DFT-r2SCAN gives the hcp-Ti (21-34) twin GB a nearest-neighbour Ti–Ti spacing (minimum) of 2.59 Å.